{"compound": "SnAl2FeO6", "space_group": "P1, No. 1", "method": "r²SCAN+U", "theoretical direct gap Eg^dir [eV]": 1.55, "theoretical fundamental gap including spin–orbit effects [eV]": 1.55}
{"compound": "OsPuMg2O8", "space_group": "Cmmm, No. 65", "method": "HSE06 hybrid DFT", "theoretical direct gap Eg^dir [eV]": 1.39}